{"formula": "CaAsH", "sg": "P2₁/m, no. 11", "xc": "DFT (PBEsol)", "lowest zone-center optical phonon frequency (negative if imaginary) [cm^-1]": 70.19}
{"formula": "Zr4NiCu", "sg": "I422", "xc": "HSE06 hybrid DFT", "remark": "without LO-TO splitting", "highest optical phonon frequency at Γ [cm^-1]": 216}